First-principles data

When a C atom (bonded to H, O and 2 C) of intact adsorbed AlMe2(OiPr) on bare Ru(0001) (coverage 0.99 per nm²) is calculated with RPBE ΔSCF on r2SCAN+rVV10 geometries (remark: its lab check passed, but had no case like this; at best metastable, as a reacted form is lower), the Fermi-referenced C 1s XPS binding energy calibrated to a single measured peak is 286.06 eV.
We ran harmonic transition-state theory on optB88-vdW//rev-vdW-DF2 on AlH(Me-amd)* → AlH* + Me-amd* over Ir(111) (Me-amd: N,N'-dimethylacetamidinate) (remark: the same calculation in rev-vdW-DF2 missed its lab check on barriers; a bond is so stretched that an adsorbate may be little more than its pieces) and found that its base-10 logarithm of the forward reaction rate constant in s⁻¹ at 200 °C is 2.6, its base-10 logarithm of the forward reaction rate constant in s⁻¹ at 300 °C is 3.9 and its base-10 logarithm of the forward reaction rate constant in s⁻¹ at 400 °C is 4.8.
When the gas-phase dissociation GaH(OtBu) → GaH + OtBu is calculated with B2GP-PLYP-D3(BJ)//ωB97X-D3(BJ) (remark: not checked against measurements), the bond dissociation energy (BDE) at 0 K is 2.56 eV.
We ran r²SCAN on W migration by the vacancy mechanism in ZrB2 (P6/mmm) (on Zr's site, paired with a vacancy of Zr) (remark: not checked against measurements; activation energies built on it missed their lab check) and found that its migration energy in the (001) plane is 6.70 eV, its upper-bound activation energy for migration in three dimensions is 8.42 eV and its highest transition-state energy among the impurity hops, referenced to the ground-state impurity–vacancy complex is 6.70 eV.
When the reaction Hacac → acac* + H* (by O-H scission, opening one of the surface's Si-N bonds; Hacac = acetylacetone (enol)) on NH2/NH-terminated amorphous Si3N4 (4.3 NH2/nm², 4.3 NH/nm²) (1.16 nm² surface unit cell, gas-phase pressure of 10 Pa) is calculated with transition-state theory on optB88-vdW//r2SCAN+rVV10 (remark: r2SCAN+rVV10 missed its lab check on sticking probabilities; its edge-sharing tetrahedra may be unusually reactive; one patch of a glass that a learned potential made; the slab has a lower form; with estimated vibrations), the decadic logarithm of the rate coefficient in s⁻¹ for reaction out of the adsorbed state at 250 °C is 8.0.
We ran PBEsol ΔSCF on r2SCAN+rVV10 geometries on an O atom (bonded to C and Ti; one of 4 alike) of gaseous tetramethoxotitanium (Ti(OMe)4) (molecule in vacuo) and found that its O 1s core-electron binding energy (CEBE) relative to vacuum after calibration to a single measured line is 537.00 eV and its XPS chemical shift of O 1s vs. O bonded to 2 H in H2O(g) is -2.91 eV.
We ran HSE06//r2SCAN+rVV10 on a single Fe adatom on monolayer MoS2 (remark: the same calculation in r2SCAN+rVV10 missed its lab check on barriers) and found that its lowest-barrier direction's hop activation energy is 0.526 eV.
When Cl atom elimination from ZrH2Cl2 upon gas-phase electron capture to leave the ZrH2Cl⁻ anion is calculated with ωB97M-V//ωB97X-D3(BJ) (remark: not checked against measurements; a ground state's spin is unsure), the thermodynamic threshold (T = 0 K) is 4.13 eV.
We ran r2SCAN+rVV10 on bis(acetylacetonato)dioxomolybdenum adsorbed on a full inhibitor layer of aniline (bound by aniline → C6H6N* + ½ H2; 2.6 per nm²) on bare Mo(110) (1.54 nm² cell) (remark: not checked against measurements) and found that its molecular adsorption energy (negative if bound) is -1.18 eV.
We ran HSE06 on r2SCAN geometries on an In atom (bonded to 6 O; 3.49 Å from the defect) at an O vacancy (charge 0; the missing O was bonded to 2 In and 2 Zn; nearest metals In at 1.5 Å, Zn at 1.9 Å, In at 2.6 Å, Zn at 3.0 Å and Zn at 3.0 Å) in amorphous In-Zn oxide (In:Zn = 1:2) (remark: such values missed their lab check, which had only other elements; a learned potential made the glass; the sign means little, as η is near 1) and found that its ¹¹⁵In quadrupole coupling C_Q (eQV_zz/h) is 124 MHz.
We ran transition-state theory on r2SCAN-D4//PBE0-D3(BJ) with Lindemann falloff on the gas-phase reaction Sc(MeCp)3 → Sc(cyclo[C(CH2)CHCHCHCH])(MeCp) + MeCpH (MeCpH: 1-methylcyclopentadiene) (remark: the same calculation in ωB97M-V missed its lab check on main-group rates; the saddle lies below the separated products; a bond opens before this saddle, over an unknown barrier) and found that its log10(k_max / s⁻¹) at 300 °C in 100 Pa N2, with k_max an upper bound on the rate constant is -1.6.
We ran r2SCAN ΔSCF on r2SCAN+rVV10 geometries on an O atom (bonded to S, and to Si of the surface) of intact adsorbed MeSO3H on dried a-SiO2 slab with a free OH coverage of 1.4 nm⁻² and strained Si exposed at the surface (surface coverage 0.69 nm⁻²) (remark: its lab check passed, but had no case like this; one small patch, and a learned potential made the glass; the surface is metastable, as it has a lower form; at best metastable, as a reacted form is lower) and found that its EB(O 1s) (adsorbate-free surface E_vac = 0, calibrated to one experimental line) is 539.73 eV, its ΔEB(O 1s) relative to the substrate line is 1.56 eV, its O 1s CLS in the initial-state approximation, relative to the substrate peak is 1.64 eV and its final-state component of the O 1s CLS (referenced to the substrate line) is -0.08 eV.
We ran rev-vdW-DF2//r2SCAN+rVV10 on the etch step (*Ge)2(*GeF)GeF + F2(g) → (*Ge)2GeF2 + *GeF2 (F2 breaking the Ge-Ge dimer bond) on Ge(100)-(2×1), with one F on each dimer atom (1.28 nm² cell) (remark: not checked against measurements) and found that its product energy relative to the separated reactants is -6.42 eV.
When R3m-structured InGaZnO4 with 7.7×10²⁰ W atoms per cubic centimeter in place of 6.25% of its In atoms (crystal with Ga and Zn in separate layers, periodic array of neutral dopants, at the undoped r2SCAN lattice, site symmetry 3m, no spin-orbit coupling) is calculated with r²SCAN (remark: not checked against measurements; the band is ill-defined, so it's taken as rigid; dopant states pin the Fermi level, so the carrier count is an estimate), the Fermi energy measured from the bottom of the conduction band is 0.718 eV.
We ran transition-state theory on r2SCAN+rVV10 on acetylacetone (enol) adsorbed on TiN(111), with a full layer of O in the places of the next N, and H on one O in three (0.93 nm² cell, gas at 10 Pa) (remark: not checked against measurements) and found that its log10 of the equilibrium fractional coverage by the intact molecule at 250 °C, ignoring reactions is -4.4.
When CNH* → CN* + H* on NiSi(010) is calculated with non-spin-polarized r2SCAN+rVV10//rev-vdW-DF2 in VASP (remark: the same calculation in rev-vdW-DF2 missed its lab check; these minima needn't be the lowest), the forward energy barrier measured from the nearest reactant-side minimum along the reaction path is 0.844 eV and the reverse activation barrier from the local minimum immediately after the transition state is 1.120 eV.
When gaseous Al(OiPr) (name: isopropoxoaluminium) is calculated with binary-encounter-Bethe (BEB) theory on Hartree-Fock orbitals with an ωB97M-V threshold (remark: not checked against measurements), the Maxwellian electron-impact ionization rate coefficient at Te = 2 eV is 5.2e-16 m³/s, the Maxwellian electron-impact ionization rate coefficient at Te = 3 eV is 3.4e-15 m³/s, the Maxwellian electron-impact ionization rate coefficient at Te = 5 eV is 1.9e-14 m³/s and the Maxwellian electron-impact ionization rate coefficient at Te = 10 eV is 9.2e-14 m³/s.
We ran ωB97M-V//ωB97X-D3(BJ) on I atom elimination from IrI(CO)3 upon gas-phase electron capture to leave the Ir(CO)3⁻ anion (remark: not checked against measurements) and found that its thermodynamic threshold (T = 0 K) is 0.53 eV.
We ran LAK on r2SCAN geometries on an O atom (bonded to 4 In at 2.14 to 2.33 Å) in am-In2O3 (quenched, defect-free, sample ID 4) (remark: such values missed their lab check; a learned potential made the glass) and found that its ¹⁷O quadrupole coupling constant (C_Q) is 2.47 MHz.
When tellurium on the copper sublattice at the γus configuration for (110) slip by 1/2[1-10] in Cu (Fm-3m) is calculated with PBEsol on r2SCAN geometries (remark: not checked against measurements), the ΔE_seg (site adjacent to the fault plane, nearest position, negative = segregation favored) is -0.397 eV.
We ran r2SCAN molecular dynamics on one impact of a neutral 25 eV Ne atom on GaN(0001), with three Cl for every four top Ga atoms (θ = 0° from the surface normal, impact parameter b = 1.42 Å (Cl, height 1.8 Å) and 0.16 Å (Ga, depth 0.1 Å), T_slab = 0 K, depth = 0 at the topmost host atom, negative above) (remark: one trajectory, not a mean) and found that its change in potential energy ΔU at t = 145.8 fs is 8.94 eV and its change in potential energy ΔU at t = 270.8 fs is 7.32 eV.
We ran r²SCAN on the bcc Mo(110) / 15.5 O atoms per nm² / hcp Ru(0001) junction (stacking from bottom to top, 14:15 coincidence cell, strain ≤ 1.4%, close-packed rows rotated by 11° from one crystal to the next) (remark: this method missed its lab check; an idealized interface; a lower structure may exist) and found that its work of separation at the weakest cut is 1.76 J m⁻².
When the gas-phase dissociative electron attachment e⁻ + SnH3F → SnH2F⁻ + H is calculated with CCSD(T)//ωB97X-D3(BJ) (remark: not checked against measurements), the thermodynamic threshold (T = 0 K) is 0.83 eV.
When wurtzite GaN alloyed with La at 41.7% of the cation sites (fully relaxed Ga28La20N48 supercell, one special quasi-random structure) is calculated with DFT-LDA (remark: not checked against measurements), the a is 3.480 Å and the c-axis lattice constant is 5.526 Å.